SiO2 (amorphous, free surface OH: 1.4 nm⁻²), etch step (*O)2SiF2 + HF(g) + HF(g) → (*O)SiF3 + *OH + HF(g) (HF breaking the Si-O back bond, with a second HF as the proton's relay; once the site has reacted with 1 HF), reacting Si: initial d(Si-F) = 1.58, 1.58 Å, d(Si-O) = 1.59, 1.61 Å, 1.59 Å bond broken, 1.45 nm² supercell / HSE06-D3(BJ)//r2SCAN+rVV10 (remark: r2SCAN+rVV10 missed its lab check on barriers; one patch of a glass that a learned potential made; one site of one small amorphous model; other bonds change too; the surface is metastable, as it has a lower form) / activation barrier (from the adsorbed state): 1.38 eV / transition-state energy (relative to the separated reactants): 0.46 eV